1. orthorhombic MnSbS$_2$Cl (space group No. 62): r2SCAN+rVV10 NN Sb–S separation 2.48 Å, NN Mn–Cl separation 2.49 Å, NN Mn–S separation 2.51 Å
2. orthorhombic SrGeOSe$_2$ (space group No. 19): r2SCAN NN Ge–O separation 1.80 Å, NN Ge–Se separation 2.30 Å, NN Sr–O separation 2.49 Å
3. monoclinic Sc$_6$Se$_5$S (space group No. 12): r2SCAN NN Sc–S separation 2.46 Å, NN Sc–Se separation 2.71 Å
4. orthorhombic PdSn$_4$ (space group No. 68): r2SCAN NN Pd–Sn separation 2.80 Å